vdW-DF-C09 predicts that Cs2K2OBr2 (I4/mmm) has an E_f of -1.97 eV atom⁻¹.
MACE-MPA-0 (machine-learned potential) predicts that HgMn4S2Te3 (#160) (remark: not the ground state) has a B0 of 37 GPa.
BEEF-vdW gives CdAl4P4Se (R3m) a hole effective mass mh* harmonically averaged over directions of 0.513 m0.
r²SCAN+D3(BJ) gives Sc4Se3SCl4 (#42) (under biaxial strain of -2% in the (001) plane) (remark: without LO-TO splitting) a top zone-centre optical mode of 341 cm-1.
optB88-vdW gives HfZrGe2 (P4/mmm) (remark: doubtful: it includes the strain energy of another functional's geometry) an E_f of -0.66 eV atom⁻¹.
r2SCAN predicts that InAg3 (#47) has an E_f of -0.02 eV atom⁻¹.
r2SCAN predicts that YAlO3 (R-3) has a conduction-band effective mass of 2.08 m0.
r2SCAN gives bismuth tungstate (Bi2WO6) (#41) a lowest ω_opt(Γ) (< 0 if imaginary) of -34.96 cm-1, a mean electronic dielectric constant ε∞ of 5.658 and a directionally averaged long-wavelength refractive index of 2.379.
PBEsol predicts that BaAgZnIn (#160) has a density of states within about 0.2 eV of the Fermi energy of 0.732 states/eV per atom and an average electron speed at the Fermi level of 3.999 10⁵ m/s.
PET-OMat-S (machine-learned potential) gives Ga3AlAs3N (#25) (constrained to the Ga3AlP3N lattice) (remark: without LO-TO splitting) a top zone-centre optical mode of 523 cm-1.
HISS gives CdHg5S4Te2 (#156) (uniaxial strain ε = +2% along [11-20]) a cell volume per atom of 28.4 Å3/atom.
PET-OMAD-S (machine-learned potential) gives A15 V3Ir (#223) ((111) biaxial strain, ε∥ = +3.6%, ε⊥ = 0) (remark: without LO-TO splitting) a top zone-centre optical mode of 277 cm-1.